{"compound": "adsorbate-free CoSi2(111) cut to expose an intact Si-Co-Si sandwich layer", "system": "Si atom (in C6H16NSi; bonded to 2 H and N, and to Co and Si of the surface) of reacted SiH3(NiPr2) (split into C6H16NSi (on Co and Si) and H (on Co and Si)), θ = 0.91 nm⁻²", "method": "PBEsol ΔSCF on r2SCAN+rVV10 geometries", "remark": "its lab check passed, but had no case like this; other products may be lower", "Si 2p3/2 core-level binding energy relative to EF (calibrated against one experimental peak) [eV]": 99.90, "Si 2p3/2 BE shift from the substrate signal [eV]": 0.33}
{"compound": "gas-phase electron-impact dissociative ionization e + GeFI3 → GeI3⁺ + F + 2e", "method": "r2SCAN-D4//ωB97X-D3(BJ)", "remark": "not checked against measurements", "thermodynamic threshold energy at 0 K [eV]": 12.35}
{"compound": "monoclinic (P21/c) Hf0.5Zr0.5O2 with Y on 6.25% of the cation sites, Ce on 3.12% of the cation sites and compensating vacancies on 1.56% of the O sites", "system": "stress-free, one quasi-random Zr15Hf14Y2CeO63 cell", "method": "DFT-LDA", "shortest pseudocubic lattice parameter [Å]": 5.116, "intermediate pseudo-cubic cell parameter [Å]": 5.176, "longest pseudocubic axis [Å]": 5.263}
{"compound": "molybdenum", "space_group": "No. 229", "system": "helium interstitial migration", "method": "r2SCAN + harmonic transition-state theory", "remark": "not checked against measurements; rough, as the barrier is comparable to kT; most of the impurity would be trapped at vacancies, so a measured diffusivity would be lower", "log₁₀ D (D in m²/s) at 100 °C": -8.2, "log₁₀ D (D in m²/s) at 400 °C": -7.8, "log₁₀ D (D in m²/s) at 800 °C": -7.5, "activation energy for diffusion from the Arrhenius slope at 400 °C [eV]": 0.08, "log10 D0 (D0 in m²/s, T = 400 °C)": -7.2}
{"compound": "a-SiC:H with 42 at.% H (modeled as Si40C44H60)", "system": "one NO molecule, in the limiting constriction of one cell, whose centre lies 1.54 Å from the nearest atom of the undistorted network, shortest contact 1.98 Å for O···H", "method": "PBE0-D3(BJ) on r2SCAN+rVV10 geometries", "remark": "not checked against measurements; the glass is a bond-switching model; the search can miss sites where the gas takes an electron or reacts; for the intact gas, which may also react with the glass", "permeation energy barrier ΔE_perm (top of the easiest pathway through the glass, with the free gas as zero) [eV]": 1.63, "migration energy Em (deepest site to the peak of the lowest-barrier path across the glass) [eV]": 1.51}
{"compound": "the reaction cyclo[CH(O)CHCHCHCHCHCHCH]* → cyclo[CHCHCHCHCHCHCHCH]* + O* on Cu(111)", "method": "rev-vdW-DF2", "remark": "not checked against measurements", "reaction energy with each species adsorbed separately [eV]": -0.63}
{"compound": "Ni(CH2CHCH2)Cp adsorbed on Si-terminated NiSi2(111) precovered with 5.2 I per nm²", "system": "simulation cell of 1.15 nm² in the surface plane", "method": "rev-vdW-DF2", "remark": "this method missed its lab check on clean surfaces", "formation energy (against Ni(CH2CHCH2)Cp(g)) [eV]": -1.01}
{"compound": "loss of one H atom from adsorbed CH3CHC to the surface, forming CH2CHC* and H*, on Al-terminated Al3Ti(110)", "method": "RPBE//rev-vdW-DF2", "remark": "not checked against measurements", "reaction energy with each species adsorbed separately [eV]": 0.47}